Simulation summary

According to r2SCAN, the In_Rh defect (site 1 of 2) in Nb-Rh compound NbRh [No. 51] (1 in every 12 substituted) has a DOS near EF (about ±0.4 eV) of 0.810 states/eV per atom. At the PBEsol level, the Br_I defect in thorium lead iodide (ThPbI₆) [No. 163] (1 in every 24 substituted) shows a calculated largest gap near EF of 2.248 eV and a calculated energy of the lowest unoccupied state relative to the highest occupied state of 2.248 eV. According to LDA, the Ir_Co defect in Mn-Co-Pt compound Mn₆CoPt [No. 123] (1 in every 4 substituted) (remark: doubtful: it includes the strain energy of another functional's geometry) has a substitutional energy of -0.08 eV. According to HSE06, a neutral In vacancy in MgRh2In [P4/mmm] (32-atom cell, from the pure elements) (remark: doubtful: it includes the strain energy of another functional's geometry) has an E_form of 4.56 eV.